Simulation summary

We ran r2SCAN meta-GGA on an ordered alloy formed by replacing 1 out of every 16 W atoms with Mo in W [Im-3m] (W15Mo (Pm-3m), neutral cell) and found that its mean lattice parameter ⟨a⟩ (host-cell basis) is 3.166 Å.